First-principles data

Calculations on the reaction Mo(NtBu)2(NMe2)2 → Mo(NtBu)(NMe2)2* + NtBu* (Mo(NtBu)2(NMe2)2 = bis(tert-butylimido)bis(dimethylamido)molybdenum) at a full inhibitor layer of butanal (bound by butanal → C4H7O* + ½ H2; 4.0 per nm²) on bare W(110) (1.48 nm² cell, gas at 10 Pa) with transition-state theory on rev-vdW-DF2//r2SCAN+rVV10 (remark: not checked against measurements; from a constrained structure, not a true saddle; its electronic state is in doubt; with estimated vibrations) yield a log10 of the first-order rate constant for reaction of the adsorbed species, in s⁻¹, at 250 °C of -55.6.
Calculations on a germanium–silicon divacancy (v_Ge–v_Si) in zinc-blende Si0.5Ge0.5 (an ordered alloy, charge -1, spin 1/2, about C1 symmetry, nucleus: Ge with 3 Si at 2.41 to 2.49 Å, 3.61 Å from the atom with the most spin) with r2SCAN on HSE06 geometries (remark: the ground state is unsure; sensitive to the k-mesh; rough, as it's sensitive to the k-mesh; the isotropic part lacks core polarization) yield an isotropic ⁷³Ge hyperfine constant of -165 MHz and a ⁷³Ge dipolar hyperfine constant T (A∥ = a_iso + 2T) of -8.01 MHz.
Calculations on the reaction W(CH3C(CH2)(CH3)N)((CH3)3CN)(N(CH3)2)2* → W((CH3)3CN)(N(CH3)2)2* + CH3C(CH2)(CH3)N* on Si-terminated tetragonal WSi2(112) with harmonic transition-state theory on r2SCAN+rVV10//rev-vdW-DF2 (remark: the same calculation in rev-vdW-DF2 missed its lab check on barriers) yield a log10 of the forward rate constant in s⁻¹ at 200 °C of -5.0, a log10 of the forward rate constant in s⁻¹ at 300 °C of -2.0, a log10 of the forward rate constant in s⁻¹ at 400 °C of 0.1 and a log10 of the site-normalized backward rate constant in s⁻¹ at unit coverages, 300 °C of -13.3.
Calculations on the reaction FeF2(CO)(g) + e⁻ → FeF2⁻(g) + CO⁺(g) + e⁻ with B2GP-PLYP-D3(BJ)//ωB97X-D3(BJ) (remark: not checked against measurements; spin-contaminated) yield a 0 K thermochemical threshold energy of 13.22 eV.
With r2SCAN ΔSCF on r2SCAN+rVV10 geometries, we obtain for an O atom (in CH2O2; bonded to H and C; donating an H bond to O) of reacted HCOOH (turned into C2H5O2 (with CH3 from the slab, on Si)) on (101) surface of α-cristobalite SiO2 bearing 2.4 trimethylsiloxy and 2.4 OH groups per square nanometer (coverage 0.61 per nm²) (remark: not checked against measurements; one of several forms of this termination; other products may be lower) a BE(O 1s) − BE(O 1s of O bonded to H and C in gaseous HCOOH) of -3.10 eV, an initial-state part of the O 1s shift (relative to O bonded to H and C in gaseous HCOOH) of -1.86 eV and a final-state (screening) part of the O 1s shift (relative to O bonded to H and C in gaseous HCOOH) of -1.24 eV.
With transition-state theory on rev-vdW-DF2//r2SCAN+rVV10, we obtain for isopropoxodimethylaluminium adsorbed on a full inhibitor layer of (dimethylamino)trimethylsilane (bound by SiMe3(NMe2) → SiC5H14N* + ½ H2; 1.9 per nm²) on bare Ru(0001) (1.57 nm² cell) (remark: not checked against measurements; the inhibitors move aside, over an unknown barrier; with estimated vibrations) an Arrhenius activation energy for molecular desorption (250 °C) of 0.83 eV, a log10(k_des/s⁻¹) for molecular desorption at 150 °C of 9.7, a log10(k_des/s⁻¹) for molecular desorption at 250 °C of 11.6 and a log10(k_des/s⁻¹) for molecular desorption at 350 °C of 12.9.
Calculations on an isolated pair of neutral As and Os atoms (lowest electronic state found, relative to the separate atoms) with scalar-relativistic ωB97M-V (remark: not checked against measurements; lacks spin-orbit coupling, which matters here) yield an interaction energy ΔE_int at 1.6 Å of 7.931 eV, an interaction energy ΔE_int at 1.8 Å of 0.005 eV and an interaction energy ΔE_int at 2 Å of -2.415 eV.
Calculations on an O vacancy in amorphous In-Zn oxide (In:Zn = 2:1) (168-atom sample no. 5) with HSE06 (relaxed in HSE06) + transition-state theory with r2SCAN prefactors (remark: a learned potential made the glass; not checked against measurements; corrected for the glass's own relaxation) yield an E_a(D) of the defect (q = +2, 100–400 °C) of 1.08 eV and a log10 of the pre-exponential factor of the diffusion coefficient in cm²/s, q = +2, from 100 to 400 °C of -0.3.
With r2SCAN+rVV10//rev-vdW-DF2, we obtain for I atom transfer from adsorbed AlH2I to the Al-terminated θ-CuAl2(001) surface, leaving AlH2* (remark: the same calculation in rev-vdW-DF2 missed its lab check) an activation barrier relative to the adsorbed reactant of 0.18 eV and an E_TS − E(gas-phase reactant) of -1.95 eV.
Calculations on Ti on Hf's site near the interface of amorphous HfO2 on amorphous SiO2 (0.4 Å into the amorphous HfO2 from interface 2, at a site bonded to 7 O) with r²SCAN (remark: one site in one model; not converged with the cell's size; the same calculation in HSE06 missed its lab check) yield a defect effective U parameter centered on charge state -1 of 1.22 eV.
Calculations on a Zn atom (bonded to 5 O; to 4 O without the defect; 3.82 Å from the defect) at an O vacancy (charge 0; the missing O was bonded to 1 In, 1 Ga and 2 Zn; nearest metals Zn at 1.7 Å, In at 1.7 Å, Ga at 2.0 Å, Zn at 2.4 Å and Zn at 3.5 Å) in a-InGaZnO (In:Ga:Zn = 2:1:3) with HSE06 on r2SCAN geometries (remark: such values missed their lab check; a learned potential made the glass; it may ionize in a larger cell; includes a lasting rearrangement of the glass) yield a C_Q (e²qQ/h) of ⁶⁷Zn of -23.0 MHz.
With ωB97M-V//r2SCAN+rVV10, we obtain for dicarbonyl(cyclopentadienyl)(ethyl)ruthenium adsorbed on hydroxylated m-ZrO2(-111) surface (4.5 bridging OH/nm²) (1.33 nm² cell) (remark: not checked against measurements) an adsorption energy of the intact molecule, negative when bound of -0.96 eV.